Computed values

| Crystal | Space group | Case | Functional | Remark | Result | measured |
|---|---|---|---|---|---|---|
| HfZrB4 | Immm | - | MACE-MPA-0 (machine-learned potential) | - | bulk modulus 249 GPa | - |
| cubic ScHfRuCu | F-43m, no. 216 | - | LDA | - | calculated band gap 0.00 eV | - |
| cubic AuNi | Pm-3m, no. 221 | - | LDA | - | density of states within about 0.2 eV of the Fermi level 1.202 states/eV per atom; mean Fermi velocity 2.831 10⁵ m/s | - |
| rhombohedral KSrSCl | R3m, no. 160 | - | PET-OMat-S (machine-learned potential) | without LO-TO splitting | highest zone-center phonon 215 cm⁻¹ | - |
| rhombohedral CaAg4Sb2 | R-3m, no. 166 | - | PBEsol | - | volume 21.3 Å³ per atom | - |
| tetragonal LaYNb2O8 | I-4, no. 82 | - | SevenNet-0+D3(BJ) (machine-learned potential) | without LO-TO splitting | highest zone-center phonon 773 cm⁻¹ | - |
| tetragonal BiGaO2S | P4mm, no. 99 | - | r2SCAN+D3(BJ) | - | hole mass (harmonic mean over directions) 0.703 m_e | - |
| tetragonal ZrCuAg2 | I-4m2, no. 119 | - | r2SCAN-L | - | formation energy 0.03 eV per atom | - |
| tetragonal Rb2Sc2F4Br3Cl | I4mm, no. 107 | - | BEEF-vdW | - | calculated band gap 3.40 eV | - |
| trigonal YGa2Si2 | P-3m1, no. 164 | - | r2SCAN | - | formation energy -0.35 eV per atom | - |
| monoclinic Ag2CdSnS4 | Pm, no. 6 | - | r2SCAN | - | shortest distance from S to its first shell of neighbours 2.385 Å; longest distance from S to its first shell of neighbours 2.752 Å | - |
| Co2ZrGe2 | I4/mmm | -0.8% biaxial strain in the (110) plane | LDA | - | volume 13.6 Å³ per atom | - |
| monoclinic Ba4AsSe2Cl | P2/m, no. 10 | - | HSE06 | without LO-TO splitting | highest zone-center phonon 146 cm⁻¹ | - |
| tetragonal BaCu2As2 | P4/nmm, no. 129 | under +2.4% shear between [001] and [100] | r2SCAN+SOC | - | density of states within about 0.2 eV of the Fermi level 0.389 states/eV per atom; energy relative to the unstrained cell 2.169 meV/atom; shear stress 1.437 GPa | - |
| monoclinic Ga4Te3Se | Pm, no. 6 | under +4.5% shear between [100] and [010] | LDA | - | energy relative to the unstrained cell 5.530 meV/atom; shear stress 1.415 GPa | - |
| cubic In4Sb3As | Pm-3m, no. 221 | - | LDA | - | density of states within about 0.4 eV of the Fermi level 0.556 states/eV per atom; highest zone-centre vibration of the computed cell 147.5 cm⁻¹ | - |
| monoclinic SnSiGe2 | Pm, no. 6 | uniaxial strain ε = +2% along [010] | HSE06 | - | volume 25.3 Å³ per atom | - |
| tetragonal Co2HfSi2 | I4/mmm, no. 139 | +1.5% equibiaxial strain in (100) | CHGNet 0.3.0 (machine-learned potential) | - | volume 13.4 Å³ per atom | - |
| ε-InSe | P-6m2, no. 187 | under +1.12% shear between [1-100] and [0001] | rVV10 | - | energy relative to the unstrained cell 0.116 meV/atom; shear stress 0.108 GPa | - |
| MgSnPAs | R3m | - | PBEsol | - | elastic constant C44 15.16 GPa; Poisson's ratio (Hill average) 0.323; longitudinal speed of sound in a polycrystal 4.426 km/s; transverse speed of sound in a polycrystal 2.265 km/s; elastic Debye temperature 254.3 K | - |
| Hf6Nb2VIn3 | Cmmm | - | HSE06 | - | magnetic moment 0.19 μB per atom | - |
| cubic LiAuTe | F-43m, no. 216 | - | LDA | - | formation energy -0.58 eV per atom | - |
| cubic NbIrSi | F-43m, no. 216 | at the lattice parameters of NbIrGe | optB88-vdW | - | lowest optical phonon at the zone centre (negative if imaginary) 206.5 cm⁻¹ | - |
| orthorhombic TaV2Si6 | C222, no. 21 | - | PBEsol+DMFT | - | largest lasting moment of a d shell in the paramagnet 0.182 μB; largest instantaneous moment of a d shell 1.839 μB; mass enhancement of the quasiparticles 1.162 | - |
| rhombohedral Co2PdSn4 | R-3m, no. 166 | +1.5% equibiaxial strain in (0001) | r2SCAN | - | volume 19.1 Å³ per atom | - |
| orthorhombic HfS2 | Pca21, no. 29 | - | HSE06 | - | density 6.802 g/cm³; mean distance to the nearest neighbour 2.530 Å; lattice constant a 6.371 Å; lattice constant b 6.052 Å; lattice constant c 6.144 Å; mean distance from the S site to its first shell of neighbours 2.609 Å | HfS2 (P-3m1): density 6.03 g/cm³ |
| orthorhombic Ni2CuAl3 | Cmmm, no. 65 | at 20 gigapascals | MS1 | - | volume 10.9 Å³ per atom | - |
| rhombohedral Zr3Nb3N4 | R32, no. 155 | - | r2SCAN+SOC | - | density of states within about 0.2 eV of the Fermi level 0.491 states/eV per atom | - |
| tetragonal Sr3Ga2O6 | I4/mmm, no. 139 | - | optPBE-vdW | - | formation energy -2.63 eV per atom | - |
| hexagonal Ti4SiC2As | P-6m2, no. 187 | - | vdW-DF2 | - | formation energy -0.74 eV per atom | - |
| tetragonal In2Ga2AlSb5 | I-4m2, no. 119 | - | PBEsol | - | shear modulus (Hill average) 25.45 GPa; Young's modulus (Hill average) 64.84 GPa; elastic constant C11 86.04 GPa; elastic constant C12 21.19 GPa; elastic constant C13 36.02 GPa; elastic constant C33 71.15 GPa | - |
| monoclinic Cs2Rb3H5 | C2/m, no. 12 | - | PBEsol | - | volume 28.2 Å³ per atom | - |